Simulation summary

cubic C1 Co2 Mo4 (space group Fd-3m, No. 227)
functional: GGA-PBE
net spin moment: 0.10 μB/atom

monoclinic ordered Sn0.75Ge0.25O (space group C2/m, No. 12), +1.5% uniaxial deformation along [001]
functional: rev-vdW-DF2
atomic volume: 17.4 Å³/atom